Calculated properties

Q: What does LDA give for a neutral N vacancy defect (site 1 of 4) in orthorhombic Sc$_5$InN$_6$ (space group Pmmm) (calculated in a cell of 24 atoms)?
A: The calculated ε(lowest unoccupied) − ε(highest occupied) is 0.000 eV.

Task: estimate the HSE06 result for substitutional Re on the Co site in trigonal Co$_2$AlSi$_2$ (space group P$\bar{3}$m1) (site fraction 1/12).
Answer: DOS within ~0.4 eV of E$_F$ 0.274 states/eV per atom

Q: What does mBEEF give for tetragonal HfVTa$_4$Si$_4$ (space group P4/m)?
A: The DOS within ~0.4 eV of E$_F$ is 0.489 states/eV per atom and the ΔH$_{mix}$ relative to VTa$_2$Si$_2$ (P4/mbm) and HfTa$_2$Si$_2$ (P4/mbm) is 24.76 meV per atom.

Q: What does PBEsol give for substitutional Sn on the Bi site in tetragonal InBi (space group P4/nmm) (site fraction 1/16)?
A: The DOS within ~0.4 eV of E$_F$ is 0.388 states/eV per atom.